Computed values

With r²SCAN, we obtain for a Zn atom (with a share of the trapped electrons; neighbours O at 1.96, 2.09 and 2.34 Å; nearest metal Zn at 2.49 Å; 2.47 Å from the defect) at interstitial H (charge -1; as a hydroxyl; nearest metals Ga at 2.4 Å, Zn at 2.5 Å, Zn at 2.5 Å, Zn at 2.9 Å and Ga at 3.1 Å) in InGaZnO4 in a low-density amorphous state at 5.53 g/cm³ (remark: not checked against measurements; a learned potential made the glass; it may ionize in a larger cell; metals trap two of the electrons, and in HSE06 such forms are almost never as stable as charge +1; includes a lasting rearrangement of the glass; without the cell's charged background, about 0.2 eV higher per unit of positive charge; with the core hole its sign may differ) an initial-state Zn 1s core-level binding energy shift relative to the Zn average in the defect-free film of 0.57 eV and an initial-state Zn 1s core-level binding energy shift relative to the same atom in the defect-free structure of 0.88 eV.